coloradoite (mercury(II) telluride), pressure: 2 GPa by DFT (PBEsol) -> bulk modulus 53 GPa; vs lab value: HgTe (zincblende, F-43m) at ambient pressure: bulk modulus 42.3 GPa
InScN$_{2}$ (space group P3m1) by DFT (PBE) (remark: doubtful) -> hole effective mass (harmonic mean over directions) 0.549 mₑ